First-principles data

With HISS, we obtain for a near-interfacial V_O defect (neighbor substitution: 2 Hf → 2 La) in the all-amorphous HfO<sub>2</sub>/In<sub>2</sub>O<sub>3</sub> heterostructure (a-HfO<sub>2</sub> side of interface 1, d = 2.0 Å) (remark: one site in one model; a lower structure may be missing; a hybrid's energy for a metal is a doubtful reference; not checked against measurements) a passivation reaction energy (negative if exothermic) exchanging atoms with double hcp La and hcp Hf (Fermi level at mid-gap of amorphous In2O3) of 4.83 eV.